DFT results

| crystal | symmetry | case | method | calculated bandgap energy [eV] |
|---|---|---|---|---|
| Ba2CdZnO2S2(11-20) slab | P3m1 | 6.1 Å thick layer | HSE06 | 3.29 |